DFT-PBEsol gives SnSi₄ (space group Imm2, no. 44) a volume of 22.5 Å³/atom.
CHGNet 0.3.0 (machine-learned potential) predicts that cobalt digermanide (space group Cmce, no. 64) has a lowest optical phonon at the zone centre (negative if imaginary) of 35.33 cm⁻¹.
DFT-r2SCAN gives Mg₂CoZn₂Cd (space group C2/m, no. 12) a volume of 16.7 Å³/atom.
DFT-PBEsol predicts that L12 Ni₃Pd (space group Pm3̄m, no. 221) has a volume of 11.5 Å³/atom.
DFT-HSE06 gives IrRhCuSi (space group F4̄3m, no. 216) a lowest optical phonon at the zone centre (negative if imaginary) of 184.2 cm⁻¹.
AM05 gives Ta₂Mn₂Ir₃Rh (space group Fmmm, no. 69) a density of states within about 0.2 eV of the Fermi level of 0.884 states/eV per atom, a spin polarisation near the Fermi level of -20.25 % and a largest spin moment on one atom of 2.816 μB.
r2SCAN+D3(BJ)-ATM gives BaCdH₂O₂F₂ (space group Pm, no. 6) an energy of formation of -2.19 eV/atom.
DFT-PBEsol predicts that MnCo₂In (space group Fm3̄m, no. 225) has a calculated band gap of 0.00 eV.
DFT-PBEsol gives MoNi₆Al (space group P4/mmm, no. 123) a density of states within about 0.2 eV of the Fermi level of 0.796 states/eV per atom, a shear modulus (Hill average) of 106.1 GPa, a Young's modulus (Hill average) of 275.4 GPa, an elastic constant C11 of 327.5 GPa, an elastic constant C12 of 177.8 GPa and an elastic constant C13 of 179.6 GPa.
DFT (LDA) predicts that Sc₄LiMg (space group P1̄, no. 2) (remark: doubtful: it includes the strain energy of another functional's geometry) has an energy of formation of 0.08 eV/atom.
v2-sregTM predicts that Sc2CoIn (space group P4/mmm) (-0.5% biaxial strain in the (100) plane) has a net moment of 0.22 μB/atom.
DFT-HSE06 predicts that NiAu2CuSn2 (space group Immm) (+1.5% uniaxial strain along [001]) has a volume of 17.7 Å³/atom.